Calculated properties

Compound  Space group  Method  Result
A-site-ordered perovskite Fe₄Cu₃NdO₁₂  -  r2SCAN+U  first-neighbor distance r(Cu–O) 1.86 Å; first-neighbor distance r(Fe–O) 2.00 Å; first-neighbor distance r(Nd–O) 2.61 Å
orthorhombic Cu₂GeTe₃ (copper germanium telluride)  Fdd2  r2SCAN+rVV10  first-neighbor distance r(Cu–Te) 2.53 Å; first-neighbor distance r(Ge–Te) 2.60 Å
monoclinic C₄H₈O₂S₂  P2₁/c  r2SCAN+rVV10  first-neighbor distance r(C–H) 1.09 Å; first-neighbor distance r(O–S) 1.51 Å
triclinic RbAs₂S₄  P1̄  r2SCAN+rVV10  minimum S–S interatomic distance 2.10 Å; first-neighbor distance r(As–S) 2.23 Å; first-neighbor distance r(Rb–S) 3.28 Å
orthorhombic Mo₆W₃V₂Nb  Cmmm  DFT (r2SCAN)  first-neighbor distance r(V–Mo) 2.68 Å; first-neighbor distance r(Nb–Mo) 2.71 Å; first-neighbor distance r(W–Mo) 2.72 Å; minimum W–W interatomic distance 2.73 Å
trigonal Mg₂CaK₃H₉  P3̄m1  DFT (r2SCAN)  first-neighbor distance r(Mg–H) 1.95 Å; first-neighbor distance r(Ca–H) 2.21 Å; first-neighbor distance r(K–H) 2.86 Å
monoclinic SrNiP₂O₈  C2/m  r2SCAN+U  first-neighbor distance r(P–O) 1.51 Å; first-neighbor distance r(Ni–O) 1.83 Å; first-neighbor distance r(Sr–O) 2.59 Å
trigonal Ga₃NaO₂F₆  P3̄m1  DFT (r2SCAN)  first-neighbor distance r(Ga–O) 1.89 Å; first-neighbor distance r(Ga–F) 1.98 Å; first-neighbor distance r(Na–F) 2.28 Å